DFT (PBEsol) run on La4P3Sb (space group Pmmm), Ge substituting for P (site 2 of 2), 1 in 12 finished: energy of substitution = 1.92 eV
HSE06 hybrid DFT run on NbRu2Al (space group Fm-3m), Ga substituting for Ru, 1 in 16 finished: energy of substitution = 2.89 eV
HSE06 hybrid DFT run on CdMgSSe (space group P4/mmm, No. 123), Mg-site Ga (Ga_{Mg}), on 1 of 8 sublattice sites (remark: doubtful: this method may have relaxed the cell to another structure than the given one) finished: energy of substitution = 2.48 eV
DFT (PBEsol) run on enargite-type Cu3SbS4, Sb-site Te (Te_{Sb}), on 1 of 4 sublattice sites finished: energy of substitution = 0.67 eV
SevenNet-0 (machine-learned potential) run on Cr3Ge (space group Pm-3n), Pb substituting for Cr, 1 in 24 finished: energy of substitution = 4.25 eV
HSE06+D3(BJ) run on β-gallium monoselenide (space group P6_3/mmc, No. 194), Ga-site Ti (Ti_{Ga}), on 1 of 16 sublattice sites (remark: doubtful: it includes the strain energy of another functional's geometry) finished: energy of substitution = 0.96 eV
HSE06 hybrid DFT run on SnPb4S2Se3 (space group R3m, No. 160), Se-site Bi (Bi_{Se}) (site 3 of 3), on 1 of 12 sublattice sites (remark: doubtful: it includes the strain energy of another functional's geometry) finished: energy of substitution = 2.14 eV
HSE06 hybrid DFT run on Ga2Al3N5 (space group Imm2), Cd substituting for Ga, 1 in 10 (remark: doubtful: the cell isn't fully relaxed) finished: energy of substitution = 4.53 eV
r2SCAN+rVV10 run on delafossite YCuO2 (space group R-3m), Ag substituting for Cu, 1 in 7 finished: energy of substitution = 0.50 eV
BEEF-vdW run on Ta3B4 (space group Immm, No. 71), Ta-site Ca (Ca_{Ta}) (7-fold site), on 1 of 15 sublattice sites (remark: doubtful: it includes the strain energy of another functional's geometry) finished: energy of substitution = 2.64 eV
MS1 run on CaSi2O5 (space group P-1, No. 2), Si-site Sn (Sn_{Si}) (site 5 of 5), on 1 of 8 sublattice sites (remark: doubtful: it includes the strain energy of another functional's geometry) finished: energy of substitution = 5.19 eV
r2SCAN meta-GGA run on Na2CaSnBr6 (space group R3), Hg substituting for Na (site 2 of 2), 1 in 6 finished: energy of substitution = 3.66 eV